Calculated properties

Task: estimate the r2SCAN result for Mg2Pd4Pt2P [I4/mmm].
Answer: permittivity at 633 nm (ε1) -7.0 and permittivity at 633 nm (ε2) 15

Task: estimate the r2SCAN result for La2RuIrIn4 [Amm2].
Answer: permittivity at 633 nm (ε1) 6.9 and permittivity at 633 nm (ε2) 19

Task: estimate the r2SCAN result for Sr6Au5As [Immm].
Answer: permittivity at 633 nm (ε1) -2.7 and permittivity at 633 nm (ε2) 9.7

Task: estimate the r2SCAN result for tetragonal Pd$_6$CuAs [I4/mmm].
Answer: permittivity at 633 nm (ε1) -6.6 and permittivity at 633 nm (ε2) 18

Task: estimate the r2SCAN result for orthorhombic Y$_2$PtAg [Pmc2$_1$].
Answer: permittivity at 633 nm (ε1) -4.5 and permittivity at 633 nm (ε2) 12

Task: estimate the r2SCAN result for Hf2PdGa [P4/mmm].
Answer: permittivity at 633 nm (ε1) -0.18 and permittivity at 633 nm (ε2) 19

Task: estimate the r2SCAN result for tetragonal Ca$_2$MgAg$_3$Al$_4$ [P-4m2].
Answer: permittivity at 633 nm (ε1) -10 and permittivity at 633 nm (ε2) 8.9

Task: estimate the r2SCAN result for monoclinic Sc$_2$PdGe [P2$_1$/m].
Answer: permittivity at 633 nm (ε1) -0.74 and permittivity at 633 nm (ε2) 19

Q: What does r2SCAN give for rhombohedral AgZn$_6$Ga$_8$ [R-3]?
A: The permittivity at 633 nm (ε1) is -35 and the permittivity at 633 nm (ε2) is 36.

Task: estimate the r2SCAN result for orthorhombic SrAu$_{10}$Ge$_2$ [Fmmm].
Answer: permittivity at 633 nm (ε1) -15 and permittivity at 633 nm (ε2) 18

Q: What does r2SCAN give for monoclinic Ta$_4$BS$_5$ [C2/m]?
A: The permittivity at 633 nm (ε1) is 15 and the permittivity at 633 nm (ε2) is 13.

Q: What does r2SCAN+rVV10 give for monoclinic RbNa$_2$Te$_2$ [P2$_1$/m]?
A: The permittivity at 633 nm (ε1) is 4.4 and the permittivity at 633 nm (ε2) is 0.20.

Task: estimate the r2SCAN result for tetragonal MgZr$_4$Ag [P4/mmm].
Answer: permittivity at 633 nm (ε1) -4.9 and permittivity at 633 nm (ε2) 22

Task: estimate the r2SCAN result for Y2CH2 [P-3m1].
Answer: permittivity at 633 nm (ε1) 5.5 and permittivity at 633 nm (ε2) 9.1

Q: What does r2SCAN give for tetragonal Fe$_4$CuZn$_4$ [I4/mmm]?
A: The permittivity at 633 nm (ε1) is -6.2 and the permittivity at 633 nm (ε2) is 15.

Task: estimate the r2SCAN result for rock-salt GaTe [Fm-3m].
Answer: permittivity at 633 nm (ε1) 17 and permittivity at 633 nm (ε2) 23

Q: What does r2SCAN give for rhombohedral Zr$_2$Co$_3$Zn [R-3m]?
A: The permittivity at 633 nm (ε1) is -2.4 and the permittivity at 633 nm (ε2) is 24.

Q: What does r2SCAN give for orthorhombic La$_3$Mg$_2$Zn [Cmmm]?
A: The permittivity at 633 nm (ε1) is -7.0 and the permittivity at 633 nm (ε2) is 20.

Q: What does r2SCAN give for ScMg2Zn6 [P6/mmm]?
A: The permittivity at 633 nm (ε1) is -20 and the permittivity at 633 nm (ε2) is 20.

Q: What does r2SCAN+rVV10 give for monoclinic Zr$_3$BiTe [P2$_1$/m]?
A: The permittivity at 633 nm (ε1) is 1.5 and the permittivity at 633 nm (ε2) is 17.

Q: What does r2SCAN give for tetragonal Sr$_2$ZnPtO$_6$ [I4/m]?
A: The permittivity at 633 nm (ε1) is 2.1 and the permittivity at 633 nm (ε2) is 2.5.

Q: What does r2SCAN give for orthorhombic SrRu$_2$Sn$_3$ [Cmcm]?
A: The permittivity at 633 nm (ε1) is -0.15 and the permittivity at 633 nm (ε2) is 11.

Task: estimate the r2SCAN+rVV10 result for orthorhombic Li$_2$PdCl$_5$ [Cmcm].
Answer: permittivity at 633 nm (ε1) 5.1 and permittivity at 633 nm (ε2) 2.0

Q: What does r2SCAN give for orthorhombic Nb$_5$Ru$_6$Cu [Immm]?
A: The permittivity at 633 nm (ε1) is 14 and the permittivity at 633 nm (ε2) is 34.

Task: estimate the r2SCAN result for tetragonal MgIr$_4$Sn$_6$ [I-42m].
Answer: permittivity at 633 nm (ε1) 14 and permittivity at 633 nm (ε2) 11

Q: What does r2SCAN give for G-phase Zr$_6$Ni$_{16}$Ge$_7$?
A: The permittivity at 633 nm (ε1) is -0.86 and the permittivity at 633 nm (ε2) is 24.

Task: estimate the r2SCAN result for monoclinic Ca$_3$RuGa$_3$ [C2/m].
Answer: permittivity at 633 nm (ε1) -1.7 and permittivity at 633 nm (ε2) 15

Q: What does r2SCAN give for tetragonal NiRh$_3$ [I4/mmm]?
A: The permittivity at 633 nm (ε1) is -36 and the permittivity at 633 nm (ε2) is 36.

Task: estimate the r2SCAN result for monoclinic CoAlSi [P2$_1$/m].
Answer: permittivity at 633 nm (ε1) 3.6 and permittivity at 633 nm (ε2) 12

Task: estimate the r2SCAN result for monoclinic Ti$_2$NiSb [P2$_1$/m].
Answer: permittivity at 633 nm (ε1) 4.9 and permittivity at 633 nm (ε2) 21

Task: estimate the r2SCAN result for tetragonal Pd$_{15}$Bi$_4$Sb [P4/mmm].
Answer: permittivity at 633 nm (ε1) -7.2 and permittivity at 633 nm (ε2) 36

Task: estimate the r2SCAN result for tetragonal Ti$_5$Rh$_4$Zn [P4/mmm].
Answer: permittivity at 633 nm (ε1) -0.28 and permittivity at 633 nm (ε2) 15